CaLa5P6 [C2/m] by r2SCAN+rVV10 -> interband part of Im ε(ω) at a photon energy of 3 eV 5.4, interband part of Im ε(ω) at a photon energy of 5 eV 6.7